Ge3Sn (space group R3m) was studied in LDA, where its formation energy per atom equals 0.04 eV/atom. Within LDA, monoclinic O₆TiWZn (space group Cm) is found to have a formation energy per atom of -2.58 eV/atom. orthorhombic Co₂FePt (space group Pmmm) was studied in r²SCAN (remark: doubtful: it includes the strain energy of another functional's geometry), where its formation energy per atom equals -0.07 eV/atom. NbMo3Se2Te6 (space group Cm) was studied in SevenNet-l3i5 (machine-learned potential) (remark: doubtful: it includes the strain energy of another functional's geometry), where its formation energy per atom equals -0.40 eV/atom. Within GGA-PBEsol, trigonal Mg₃O₈Zn₅ (space group P3m1) (P3m1 order with 12% unlike pairs) is found to have a formation energy per atom of -1.95 eV/atom. Au2BiCl (space group R3m) was studied in GGA-PBEsol, where its formation energy per atom equals 0.12 eV/atom. Within GGA-PBE, monoclinic GeNi₄Si₃Ti₄ (space group Pm) (remark: doubtful: it includes the strain energy of another functional's geometry) is found to have a formation energy per atom of -0.79 eV/atom. trigonal C₂CrMo (space group P-3m1) was studied in LDA, where its formation energy per atom equals -0.03 eV/atom.